DFT results

formula & space group & case & functional & remark & EA [eV] \\
\hline
nickel metavanadate (NiV₂O₆) & Amm2 & (010) facet, 5.3 Å film & HSE & - & 5.0 \\
AcFBrI & - & 2D sheet & HISS & doubtful & 2.7 \\
Pb₆Se₅Te & P-3m1 & (10-10) facet, 7.5 Å film & HSEsol & - & 4.1 \\
Cs₂RuO₂Cl₄ & I4/mmm & (100) facet, 14.5 Å film & HISS+SOC & - & 4.6 \\